With PBEsol, we obtain for a thin film exposing the (010) face of FeSb₂ (about 13 Å thick) (remark: doubtful) a work function Φ of 4.69 eV.
Calculations on the (010) facet of Ni₃Te₂ (space group P2₁/m) (7.5 Å film) with r2SCAN yield a work function Φ of 4.74 eV.
Calculations on the (11-20) facet of TaSiC₂ (space group R3m) (8.0 Å film) with rev-vdW-DF2 yield a work function Φ of 4.38 eV.
With LDA, we obtain for the (110) facet of ZrHfN₂ (space group P4/mmm) (9.0 Å film) a work function Φ of 2.49 eV.
Calculations on the (010) facet of ZnMgO₂ (space group Cmmm) (3.9 Å film) with PBE yield a work function Φ of 4.82 eV.
With HSE06, we obtain for a (001) film of LaSb (about 13 Å thick) (remark: doubtful: this k-mesh is coarse for a metal) a work function Φ of 3.90 eV.
Calculations on the (010) facet of GaZrSrSb (space group Amm2) (8.4 Å film) with PBE yield a work function Φ of 3.55 eV.
Calculations on the (11-20) surface of ZrRuN2 (space group R-3m) (5.0 Å film) with PBE yield a work function Φ of 4.09 eV.
Calculations on the (110) facet of ZnPtSc₂ (space group Fm-3m) (6.9 Å film) with PBE yield a work function Φ of 3.69 eV.
Calculations on the (100) facet of NiFeSi₂ (space group P2₁) (13.4 Å film) with PBEsol (remark: doubtful) yield a work function Φ of 4.69 eV.
Calculations on the (010) surface of Pd4Ni2Si3 (space group Amm2) (10.6 Å film) with PBEsol yield a work function Φ of 4.81 eV.
Calculations on a thin film exposing the (001) face of AlPt (about 10 Å thick) with r2SCAN yield a work function Φ of 4.54 eV.
With PBE, we obtain for the (001) facet of B20 CoSi (4.4 Å film) a work function Φ of 4.61 eV. When CoSi (P213) is measured, the work function is 4.87 eV (polycrystal).
With rSCAN, we obtain for the (110) facet of SrBa₃ (space group Fm-3m) (3.4 Å film) a work function Φ of 2.49 eV.
With PW91, we obtain for the (11-20) facet of theta-TaN (8.8 Å film) a work function Φ of 4.48 eV. As measured, TaN (phase not stated) has a work function of 4.3 eV (film, approximate, gate metal).
Calculations on the (110) facet of rock-salt ZrN (space group Fm-3m) (4.9 Å film) with PBE yield a work function Φ of 3.16 eV. In experiments on ZrN (Fm-3m), the work function is 3.9 eV.